Calculated properties

crystal  symmetry  system  method  remark  result
baddeleyite-type hafnium oxide  -  Ca-C pair (CaHf–CO), charge 0, spin 1, on the O site with 3 Hf at a mean 2.08 Å, about C1 symmetry, nucleus: O with 1 C at 1.33 Å, 2 Hf at 2.11 to 2.80 Å and 1 Ca at 2.25 Å, 1.33 Å from the atom with the most spin  hybrid DFT (HSE06)  -  isotropic ¹⁷O hyperfine coupling a -12.8 MHz; axial ¹⁷O hyperfine coupling b (A∥ = a + 2b) 11.7 MHz; quadrupole coupling eQVzz/h of ¹⁷O -6.23 MHz; field-gradient asymmetry η 0.22; net spin on the atom (in its Voronoi cell) 0.272 electrons; net s spin on the atom (in its PAW sphere) 0.004 electrons
ZnO (zinc oxide)  -  Pd substitutional on Zn (PdZn), charge +1, spin 3/2, about C3v symmetry, nucleus: O with 3 Zn at 2.01 to 2.02 Å and 1 Pd at 2.03 Å, 2.03 Å from the atom with the most spin, mean of 3 alike  PBEsol on HSE06 geometries  -  isotropic ¹⁷O hyperfine coupling a -16.2 MHz; axial ¹⁷O hyperfine coupling b (A∥ = a + 2b) -9.30 MHz; quadrupole coupling eQVzz/h of ¹⁷O -2.75 MHz; net spin on the atom (in its Voronoi cell) 0.292 electrons
α-alumina  R3̄c, rhombohedral  Ni substitutional on Al (NiAl), charge -1, spin 1, about C3 symmetry, nucleus: O with 4 Al at 1.83 to 2.01 Å, 4.2 Å from the atom with the most spin, mean of 3 alike  hybrid DFT (HSE06)  -  isotropic ¹⁷O hyperfine coupling a -0.97 MHz; axial ¹⁷O hyperfine coupling b (A∥ = a + 2b) -0.26 MHz; quadrupole coupling eQVzz/h of ¹⁷O 2.29 MHz; field-gradient asymmetry η 0.72; net spin on the atom (in its Voronoi cell) 0.002 electrons; net p spin on the atom (in its PAW sphere) 0.001 electrons
zircon-type hafnium silicate  -  P-F pair (PSi–FO), charge +1, spin 1/2, about Cs symmetry, nucleus: O with 1 P at 1.54 Å and 2 Hf at 2.20 to 2.41 Å, 1.54 Å from the atom with the most spin, mean of 2 alike  r²SCAN on HSE06 geometries  this charge is never the stable one; in a test radical the isotropic part was over 25% off the all-electron value  isotropic ¹⁷O hyperfine coupling a -40.2 MHz; axial ¹⁷O hyperfine coupling b (A∥ = a + 2b) -16.0 MHz
α-quartz SiO2  P3221  Os on Si's site, charge +2, spin 1, about C2 symmetry, nucleus: O with 2 Si at 1.59 to 1.64 Å, 3.52 Å from the atom with the most spin, mean of 2 alike  r²SCAN on HSE06 geometries  the ground state is unsure; in a test radical the isotropic part was over 25% off the all-electron value  isotropic ¹⁷O hyperfine coupling a -0.82 MHz; axial ¹⁷O hyperfine coupling b (A∥ = a + 2b) -0.52 MHz
monoclinic zirconia  P2₁/c, monoclinic  Rh substitutional on Zr (RhZr), charge +1, spin 1, about C1 symmetry, nucleus: O with 1 Rh at 2.08 Å and 3 Zr at 2.18 to 2.32 Å, 2.08 Å from the atom with the most spin  DD-PBE0 on HSE06 geometries  -  isotropic ¹⁷O hyperfine coupling a -2.27 MHz; axial ¹⁷O hyperfine coupling b (A∥ = a + 2b) -2.59 MHz; quadrupole coupling eQVzz/h of ¹⁷O -4.48 MHz; net spin on the atom (in its Voronoi cell) 0.017 electrons
HfZrO₄ (HZO)  Pc, monoclinic  Mn substitutional on Hf (MnHf), polar orthorhombic phase, Hf and Zr in alternate (001) planes, charge 0, spin 3/2, about C1 symmetry, nucleus: O with 1 Mn at 2.00 Å, 1 Hf at 2.13 Å and 2 Zr at 2.13 to 2.31 Å, 2.0 Å from the atom with the most spin  hybrid DFT (HSE06)  -  isotropic ¹⁷O hyperfine coupling a 0.85 MHz; axial ¹⁷O hyperfine coupling b (A∥ = a + 2b) 2.52 MHz; quadrupole coupling eQVzz/h of ¹⁷O -2.83 MHz; field-gradient asymmetry η 0.44; net spin on the atom (in its Voronoi cell) -0.034 electrons; net s spin on the atom (in its PAW sphere) -0.001 electrons
cubic Y2O3  Ia-3  Si on Y's site next to Zr on Y's site, charge +1, spin 1/2, on the Y site with 6 O at a mean 2.28 Å and the Y site with 6 O at a mean 2.28 Å, about C1 symmetry, nucleus: O with 4 Y at 2.24 to 2.31 Å, 4.25 Å from the atom with the most spin  DD-PBE0 on HSE06 geometries  this charge is never the stable one  isotropic ¹⁷O hyperfine coupling a -11.2 MHz; axial ¹⁷O hyperfine coupling b (A∥ = a + 2b) -2.35 MHz; quadrupole coupling eQVzz/h of ¹⁷O -0.96 MHz; net spin on the atom (in its Voronoi cell) 0.043 electrons
tetragonal germanium dioxide  -  Tc substitutional on Ge (TcGe), charge 0, spin 3/2, about D2h symmetry, nucleus: O with 3 Ge at 1.87 to 1.92 Å, 3.46 Å from the atom with the most spin, mean of 4 alike  PBEsol on HSE06 geometries  -  isotropic ¹⁷O hyperfine coupling a -2.71 MHz; axial ¹⁷O hyperfine coupling b (A∥ = a + 2b) -0.34 MHz; quadrupole coupling eQVzz/h of ¹⁷O 7.85 MHz; net spin on the atom (in its Voronoi cell) 0.007 electrons